Within MACE-MPA-0 (machine-learned potential), NdCu2Ge2 (#139) is found to have a wavenumber of the lowest-lying optical phonon at the Brillouin zone centre (negative if imaginary) of 30.98 cm-1.

VRuAgZn (#216) was studied in PBEsol, where its wavenumber of the lowest-lying optical phonon at the Brillouin zone centre (negative if imaginary) equals 141.3 cm-1.

ZrIn2Ga (#139) (under an applied pressure of 0.5 GPa) was studied in r²SCAN, where its wavenumber of the lowest-lying optical phonon at the Brillouin zone centre (negative if imaginary) equals 87.54 cm-1.

Within r²SCAN, InAl2PAs2 (I-4m2) (-3% uniaxial strain along [110]) is found to have a wavenumber of the lowest-lying optical phonon at the Brillouin zone centre (negative if imaginary) of 66.37 cm-1, an average lattice thermal conductivity at 300 K of 21.55 W/m·K, a phonon thermal conductivity perpendicular to the c-axis at 300 K of 25.26 W/m·K and a mean κ_lat of the monoisotopic crystal at T = 300 K of 21.59 W/m·K.